First-principles data

hcp tantalum metal [P6₃/mmc]; r2SCAN meta-GGA (remark: doubtful: it includes the strain energy of another functional's geometry); relative total energy (P42/mnm phase taken as zero) 311.9 meV atom⁻¹
nickel dibromide [P3̄m1], relaxed from the octahedral 1T phase; rev-vdW-DF2 (remark: doubtful: the cells may be in different spin or electronic states, so their differences needn't come from the stated change); relative total energy (P42/mnm phase taken as zero) -75.89 meV atom⁻¹
wurtzite BeO [P63mc]; MACE-MPA-0 (machine-learned potential); relative total energy (P42/mnm phase taken as zero) 4.27 meV atom⁻¹
MgO [Fm-3m]; DFT (PBEsol); relative total energy (P42/mnm phase taken as zero) -144.9 meV atom⁻¹